Calculated properties

formula  symmetry  theory  remark  result
CdBeNCl  P3m1, #156  WC  doubtful; without LO-TO splitting  maximum zone-center phonon frequency (no LO-TO splitting) 1151 cm-1
BiPdYb  F-43m, #216  SevenNet-l3i5 (machine-learned potential)  -  E_f -0.8 eV atom⁻¹